Calculated properties

With r²SCAN+U, without spin-orbit coupling, averaged at 300 K, over all directions, we obtain for InVI3 [Cmcm] a mean hole effective mass m_h* of 3.08 mₑ.
With r²SCAN+rVV10, we obtain for Y4Sb3Te [Pmmm] a surface energy of the most stable facet and termination of 0.65 J m-2 and a work function ϕ of the energetically favoured termination of the easiest-to-form crystal face of 3.19 eV.
Calculations on NaSiNS [Pca21] with r²SCAN yield a ρ of 2.62 g cm⁻³, a decomposition energy (negative if stable) of 41 meV atom⁻¹ and a cohesive energy per atom of 4.61 eV/atom.
With r²SCANh, we obtain for Cu6Cd6Al5GeS18 [P1] a net spin moment of 0.00 Bohr magnetons per atom.
Calculations on Al3CrO6 [P21/m] with r²SCAN+U yield a shear modulus G of 103 GPa and a modulus of elasticity of 265 GPa.
With r²SCAN+rVV10, we obtain for NaLi6Be4Mo9Si14N36 [Amm2] a cell volume per atom of 9.7 Å³/atom.
Calculations on KNbN2 [C2/c] with r²SCAN+rVV10 yield a cell volume per atom of 19.6 Å³/atom.
With r²SCAN+rVV10, we obtain for the (1 0 0) tetragonal CaTiO3 perovskite surface a specific surface energy of 1.37 J m-2.
Calculations on the (1 1 0) TaNb11Si11B surface [P1] with r²SCAN yield a specific surface energy of 1.63 J m-2.
With r²SCAN+rVV10, we obtain for the (1 0 -2) Hg3V2O6 surface [P-1] a specific surface energy of 0.52 J m-2.
Calculations on the (0001) Sc2Zr3HgB8Bi surface [P3m1] with r²SCAN yield a specific surface energy of 0.35 J m-2.
With r²SCAN, we obtain for Mg3ZnIn8S16 [P2/m] an ε_∞ (r2SCAN) of 6.37.
Calculations on Cs2S6O19 [P-1] with r²SCAN+rVV10 yield a net spin moment of 0.00 Bohr magnetons per atom.
Calculations on SnAsBr [I41/a] with HSE06 yield a calculated electronic band gap of 1.49 eV.
With r²SCAN, we obtain for Mg5InTe6 [R-3m] a formation energy per atom of -0.88 eV/atom.
Calculations on Mn6Fe4Ge3Si3 [P-62m] with r²SCAN yield a maximum on-site magnetic moment of 3.34 Bohr magnetons, a magnetization of 1.55 T, a magnitude of the spin polarization at the Fermi level of 35 % and an energy gain of the FM state over the most stable alternative spin configuration of 23.8 meV per magnetic atom.
Calculations on B2O3 [Ia-3] with r²SCAN, harmonic yield a lowest optical phonon frequency ω_opt(Γ) in r2SCAN (< 0 if imaginary) of -87 cm⁻¹, an ω_max(Γ) (r2SCAN, no LO-TO splitting) of 1523 cm⁻¹, a lowest cell-doubling phonon frequency (r2SCAN, negative if imaginary) of -71 cm⁻¹, a r2SCAN imaginary soft-mode frequency (most negative value, 0 if none) of -87 cm⁻¹ and a maximum phonon frequency (r2SCAN) of 1608 cm⁻¹.
With HSE06+D3, we obtain for SrCu2GeS4 [I-42m] a calculated electronic band gap of 1.75 eV. As measured, SrCu2GeS4 (trigonal) has a band gap of 2.8 eV.
With r²SCAN, we obtain for RbKHfO2(O2) [P21/c] a cell volume per atom of 17.1 Å³/atom.
With r²SCAN, we obtain for the (1 1 1) LiTaAl2 surface [P4/mmm] a work function φ of 4.26 eV.
Calculations on RhTaO4 [Pna21] with r²SCAN yield a ρ of 8.72 g cm⁻³, a decomposition energy (negative if stable) of 31 meV atom⁻¹ and a cohesive energy per atom of 6.26 eV/atom.
Calculations on MgAs2O5 [P-1] with r²SCAN yield a bulk modulus K of 38 GPa.
Calculations on NiIr2Sn6 [Immm] (slab: large) with r²SCAN (remark: −1.42 eV on another face) yield an E_ads(H) − E_ads(O) (r2SCAN) of -1.21 eV.
Calculations on Cu2BeSiTeSe3 [Pc] with derived from a search for surface states (r²SCAN) yield a surface-to-bulk band gap ratio (semilocal DFT) of 98 %.